* CoTcCl6 (space group R-3): r2SCAN+U largest atomic moment 2.64 μB, magnetisation 0.00 T, lead of parallel spins over the best other order -57.8 meV per magnetic atom
* BiCoO4 (space group I41md): r2SCAN+U net moment 0.00 μB/atom
* YZrO2N (space group P-3m1): HSE06 calculated band gap 3.25 eV
* K2GeO2F2 (space group I4/mmm): r2SCAN net moment 0.00 μB/atom
* LiBiSe2 (space group P-3m1), compare: structure: PBEsol volume in PBEsol 23.63 Å³ per atom, formation energy in PBEsol -0.708 eV per atom
* Rb2Ba4S5 (space group P-3m1), treated as non-magnetic: r2SCAN density 3.89 g/cm³, cohesive energy 4.26 eV/atom
* La2Os4Be4I (space group I4/mmm): r2SCAN+rVV10 volume 17.8 Å³/atom
* BaBeAs2 (space group P21/m): mTASK calculated band gap in mTASK 0.00 eV